{"formula": "rearranged amorphous Si3N4 with F and NH", "case": "one impact of a neutral 35 eV Ar atom, vertical incidence, aimed 0.1 Å from the highest Si, line passing 0.69 Å from an F at z = +0.6 Å and 0.10 Å from an Si at z = −0.8 Å (z up from the top), slab 0 K", "xc": "r2SCAN molecular dynamics", "remark": "the total energy wasn't well conserved; one trajectory, not a mean; a learned potential made the glass", "maximum Si recoil energy in the slab [eV]": 1.96, "maximum N recoil energy in the slab [eV]": 2.95, "maximum F recoil energy in the slab [eV]": 17.26, "maximum H recoil energy in the slab [eV]": 0.44}